the reaction cyclo[C(CHCH2)CHCHCHCH]* + O* → cyclo[C(CHCH)CHCHCHCH]* + OH* on Mo(110) was studied in harmonic transition-state theory on r2SCAN+rVV10//rev-vdW-DF2 (remark: the same calculation in rev-vdW-DF2 missed its lab check on barriers), where its 200 °C forward rate constant per site at unit coverages, log10(k/s⁻¹) equals -0.6, its 300 °C forward rate constant per site at unit coverages, log10(k/s⁻¹) equals 1.7, its 400 °C forward rate constant per site at unit coverages, log10(k/s⁻¹) equals 3.4 and its lg(k_rev/s⁻¹) at 300 °C, site-normalised, unit coverages equals 7.6.